Calculated properties

bare silicon (100) with p(2×2) dimer buckling, one impact of a neutral 50 eV Ar atom, incident along the normal, on a line that passes 1.79 Å from Si at the top and 0.84 Å from Si 1.4 Å below the top, slab at 0 K; PBEsol on r2SCAN geometries (remark: not checked against measurements; one trajectory, not a mean); ΔE from the pre-impact slab and free projectile to the relaxed slab and everything that left it, at rest: 8.00 eV
surface-fluorinated monoclinic HfO₂(-111) (F areal density 18.3 nm⁻²), one impact of a neutral 15 eV Ar atom, incident along the normal, aimed at a point 0.1 Å from the highest atom, which is F, on a line that passes 0.08 Å from F 1.8 Å above the top and 0.69 Å from Hf at the top, slab at 0 K; r2SCAN+rVV10 on r2SCAN geometries (remark: not checked against measurements; one trajectory, not a mean); ΔE from the pre-impact slab and free projectile to the relaxed slab and everything that left it, at rest: 1.35 eV